| crystal | system | theory | remark | result |
|---|---|---|---|---|
| free-standing SnO₂(110) thin film (rutile, P42/mnm, 4 cation layers) | 2×1 cell, with 1 NH3 taken up on each face per 43 Å² cell | r2SCAN+rVV10 | not checked against measurements; sensitive to the arrangement of H; the k-mesh can miss a band edge | mean electron affinity χ of the two faces, referenced to the bulk conduction band minimum 4.56 eV |
| Pca2_1 ZrO₂ (111) slab in vacuum (5 cation layers) | polar axis c, with 1 H2O taken up on each face per 46 Å² cell | r2SCAN+rVV10 | not checked against measurements; it may have no barrier to the lower form; sensitive to the arrangement of H; only metastable; the k-mesh can miss a band edge | χ (bulk CBM, P⁺ surface) 2.07 eV; electron affinity (EA) based on the bulk conduction band edge, on the face with negative polarisation charge 3.62 eV |
| a free-standing (001) film of 6 cation layers cut from β (C2/m) Ga2O3 | indexed on a 12.2 × 3.0 × 5.8 Å cell, bare | one-shot HSE06 on r2SCAN+rVV10 orbitals and geometries | not checked against measurements; the k-mesh can miss a band edge | mean electron affinity χ of the two faces, referenced to the bulk conduction band minimum 6.41 eV |
| free-standing (01-11) film of 6 cation layers cut from hexagonal (P-3m1) La2O3 | indexed on a 3.9 × 3.9 × 6.1 Å cell, at -2% biaxial strain, bare | one-shot HSE06 on r2SCAN+rVV10 orbitals and geometries | not checked against measurements; the k-mesh can miss a band edge | mean electron affinity χ of the two faces, referenced to the bulk conduction band minimum 0.71 eV |
| Pca2_1 Hf₀.₅Zr₀.₅O₂ (101) slab in vacuum (8 cation layers) | polar axis c, Hf and Zr in alternate planes, at +1.5% biaxial strain, bare | one-shot HSE06 on r2SCAN+rVV10 orbitals and geometries | not checked against measurements; it may have no barrier to the lower form; only metastable; the k-mesh can miss a band edge | χ (bulk CBM, P⁺ surface) 0.77 eV; electron affinity (EA) based on the bulk conduction band edge, on the face with negative polarisation charge 2.41 eV |
| unsupported 8-cation-layer HfO₂ (001) slab cleaved from the antipolar Pbca phase | indexed on a 10.0 × 5.2 × 5.0 Å cell, bare | one-shot HSE06 on r2SCAN+rVV10 orbitals and geometries | not checked against measurements; the k-mesh can miss a band edge | mean electron affinity χ of the two faces, referenced to the bulk conduction band minimum 2.46 eV |
| suspended 6-cation-layer-thick TiO₂ membrane cut parallel to the (001) plane of anatase (I41/amd) | 2×2 cell, with 3 × (O replaced by 2 F) on each face per 57 Å² cell | one-shot HSE06 on r2SCAN+rVV10 orbitals and geometries | not checked against measurements; one-shot gaps come out too wide in this compound; the k-mesh can miss a band edge | electron affinity E_vac − EC (avg. of both sides) 5.58 eV; calculated energy gap (counting any surface states) 4.11 eV |
| free-standing α-Al₂O₃(112̄0) slab (corundum, R3̄c) with 6 cation layers | indexed on a 4.8 × 4.8 × 13.0 Å cell, with 2 H2O taken up on each face per 36 Å² cell | r2SCAN+rVV10 | not checked against measurements; sensitive to the arrangement of H; the k-mesh can miss a band edge | mean electron affinity χ of the two faces, referenced to the bulk conduction band minimum -0.69 eV |
| freestanding MgO thin film with (110) surfaces and 10 cation layers derived from the Fm-3m rocksalt structure | 2×2 cell, with 5 HF taken up on each face per 50 Å² cell | one-shot HSE06 on r2SCAN+rVV10 orbitals and geometries | not checked against measurements; some molecules are loosely bound and turn easily; sensitive to the arrangement of H; the k-mesh can miss a band edge | mean electron affinity χ of the two faces, referenced to the bulk conduction band minimum 2.08 eV |